Calculated properties

Within HSE06, hydrogen-occupied oxygen vacancy (one H) in a-In-Ga-Zn-O, metal atomic ratio In:Ga:Zn = 2:3:1 (average, 5 sites, each with 1 In + 2 Ga around it) (remark: a learned potential made the glass; not checked against measurements) is found to have a reaction energy per H of filling the vacancy from H2 gas (negative if favourable) (charge 0 when empty and +1 when filled, Fermi level at the conduction band minimum) of -0.16 eV and a reaction energy per H of filling the vacancy from H2 gas (negative if favourable) (charge +2 when empty and +1 when filled, Fermi level at the conduction band minimum) of -0.54 eV.
Within CCSD(T)//ωB97X-D3(BJ), the gas-phase ion-pair formation e⁻ + SnF(OH)2 → SnF(OH)⁺ + OH⁻ + e⁻ (remark: not checked against measurements) is found to have a thermochemical threshold energy at 0 K of 10.20 eV.
Within r²SCAN-D4//ωB97X-D3(BJ), the gas-phase dissociative ionization e⁻ + GeH3Ph → GeH3⁺ + Ph + 2 e⁻ (remark: not checked against measurements) is found to have a thermochemical threshold energy at 0 K of 11.59 eV.
Within r²SCAN-D4//ωB97X-D3(BJ), the gas-phase dissociative ionization e⁻ + Hf(CH2SiMe3)Cl3 → HfCl3 + CH2SiMe3⁺ (rearranged) + 2 e⁻ (remark: not checked against measurements) is found to have a thermochemical threshold energy at 0 K of 9.92 eV.
Within RPBE//rev-vdW-DF2, the reaction SiCH3* + H* → CH4* + Si* on Si-terminated tetragonal MoSi2(112) precovered with 14.5 O per nm² (1.24 nm² cell) (remark: the surface itself rearranges; the layer rearranges into a higher form than its reference, and a lower one may exist; the layer has a lower arrangement that the search missed; may include a further rebuilding of the surface; the products may have a lower form, or attract) is found to have a reverse activation barrier from the separately adsorbed products of 1.12 eV.
Bi on Si's site next to Ga on Si's site in diamond cubic Si (Fd-3m) (charge 0, atom: Ga with 3 Si at 2.36 Å and 1 Bi at 2.67 Å, part of the defect) was studied in r²SCAN ΔSCF (remark: such values missed their lab check, which had only other elements; one k-point can split like atoms by about 0.3 eV), where its core-level Ga 2p binding-energy shift (relative to Ga on Si's site at charge -1) equals 0.67 eV, its initial-state part of the Ga 2p shift (relative to Ga on Si's site at charge -1) equals 0.66 eV and its final-state (screening) part of the Ga 2p shift (relative to Ga on Si's site at charge -1) equals 0.01 eV.
Within optB88-vdW//rev-vdW-DF2, H loss from adsorbed CH3CH2CH to give CH3CH2C* and H* on β-Mo2N(001) with Mo/N termination (remark: not checked against measurements) is found to have a reaction energy (each species adsorbed separately) of -0.55 eV.
the gas-phase ion-pair formation e⁻ + SiH(NMe2)3 → Si(NMe2)3⁺ + H⁻ + e⁻ was studied in PBE0-D3(BJ)//ωB97X-D3(BJ) (remark: not checked against measurements), where its thermochemical threshold energy at 0 K equals 8.19 eV.
monolayer 1T-HfSe2 (free-standing) containing OH_Se was studied in rev-vdW-DF2, where its most stable charge with Fermi level in mid gap equals 1 e.
Within HSE06, a Si atom (bonded to 2 O at 1.65 to 1.67 Å, 1 N at 1.77 Å and 1 Si at 2.32 Å; 1.5 Å from the defect's centre; 2.4 Å into the amorphous SiO2 from the interface at the Si face (0001) of 4H-SiC) at an O vacancy (charge 0; 3.0 Å into the amorphous SiO2 from the interface at the Si face (0001) of 4H-SiC) in a stack of nitrided 4H-SiC/SiO2 stack with (0001) and (000-1) interfaces (remark: one small model of the interface) is found to have an intrinsic-atomic-orbital (IAO) charge of Si (ground state) of 1.28 e.
The etch step HF(g) → F (on 1 Ir) + H (on 1 O) (HF splitting its H-F bond, starting over Ir and O) on bare IrO2(110) (1.20 nm² cell) was studied in r²SCAN+rVV10 (remark: not checked against measurements), where its reaction energy (from the separated reactants to the product) equals -2.40 eV.
polar orthorhombic (Pca21) ZrO2 with Y on 6.25% of the cation sites, Si on 3.12% of the cation sites and compensating vacancies on 1.56% of the O sites (stress-free, one quasi-random Zr29Y2SiO63 cell, uniform polarization reversal with oxygen crossing the cation planes, through Pbcm) was studied in HSE06 on r²SCAN+rVV10 geometries, where its calculated band gap (at the transition state) equals 5.03 eV.